DFT results

Au on Si's site next to interstitial F in diamond cubic Si in Fd-3m (charge +1, spin 1/2, about Cs symmetry, nucleus: Si with 3 Si at 2.33 to 2.36 Å and 1 Au at 2.44 Å, 4.18 Å from the atom with the most spin, mean of 2 alike) was studied in HSE06, where its Voronoi spin population of the atom equals 0.076 electrons, its local s-channel spin population (PAW-sphere projection) equals 0.003 electrons, its l = 1 component of the spin population in the atom's PAW sphere equals 0.026 electrons and its d contribution to the site's PAW-sphere spin magnetisation equals 0.002 electrons.
Within r²SCAN on HSE06 geometries, a vanadium-on-silicon substitution in alpha-quartz SiO2 (charge -1, spin 1, about C2 symmetry, nucleus: V with 4 O at 1.86 Å, part of the defect and with the most spin) is found to have a Voronoi spin population of the atom of 1.802 electrons.
The (Mg_{Hf}–N_{O}) defect complex in monoclinic HfO2 in P21/c (charge +2, spin 1/2, on the O site with 3 Hf at a mean 2.08 Å, about C1 symmetry, nucleus: Hf with 7 O at 2.03 to 2.44 Å, 3.51 Å from the atom with the most spin) was studied in HSE06, where its Voronoi spin population of the atom equals 0.003 electrons and its d contribution to the site's PAW-sphere spin magnetisation equals 0.002 electrons.
Within r²SCAN on HSE06 geometries, the (V_{C}–V_{Si}) defect complex in 3C-SiC (3C polytype, charge 0, spin 1, about C3v symmetry, nucleus: Si with 4 C at 1.83 to 1.91 Å, 1.83 Å from the atom with the most spin, mean of 3 alike) is found to have a Voronoi spin population of the atom of 0.001 electrons.